First-principles data

When a nearest-neighbor Sc_Zr–Cl_O pair in monoclinic zirconia (charge -1, spin 1/2, on the O site with 3 Zr at a mean 2.09 Å, about C1 symmetry, nucleus: O with 4 Zr at 2.11 to 2.30 Å, 2.11 Å from the atom with the most spin) is calculated with DFT-HSE06, the ¹⁷O HFC principal value A_ii (lowest in magnitude) is 6.79 MHz, the ¹⁷O principal hyperfine coupling constant (middle by magnitude) is 9.47 MHz, the ¹⁷O A-tensor eigenvalue of largest magnitude is -11.7 MHz and the A_iso^core(¹⁷O) is 3.00 MHz.
We ran DFT-HSE06 on a nearest-neighbor C_O–Ba_Hf pair in m-hafnium oxide (charge +1, spin 1/2, on the O site with 3 Hf at a mean 2.08 Å, about C1 symmetry, nucleus: O with 1 C at 1.42 Å and 3 Hf at 2.21 to 2.35 Å, 1.42 Å from the atom with the most spin) (remark: this charge is never the stable one) and found that its ¹⁷O HFC principal value A_ii (lowest in magnitude) is 0.07 MHz, its ¹⁷O principal hyperfine coupling constant (middle by magnitude) is 1.79 MHz, its ¹⁷O A-tensor eigenvalue of largest magnitude is -41.8 MHz and its A_iso^core(¹⁷O) is 9.97 MHz.